First-principles data

* amorphous InGaZnO4 (cooled at 270 K/ps), Zn atom (neighbours O at 1.96, 2.02, 2.08 and 2.10 Å; H at 1.97 Å; nearest metal Ga at 3.26 Å; 1.97 Å from the defect) at interstitial H (charge 0; as H on metal; nearest metals Zn at 1.8 Å, Zn at 2.0 Å, In at 2.3 Å, Ga at 2.7 Å and Ga at 3.1 Å): HSE06 on r2SCAN geometries (remark: a learned potential made the glass; this form is never the stable one in HSE06) s-projected atomic spin population (PAW sphere) -0.003 electrons, spin-up minus spin-down p occupancy of the atom's PAW sphere 0.001 electrons, net spin of d character in the atom's projector augmented-wave sphere 0.023 electrons